Ti2Co(001) slab (I4/mmm, no. 139), film 9.5 angstroms in thickness; r2SCAN (remark: doubtful); work function: 3.80 eV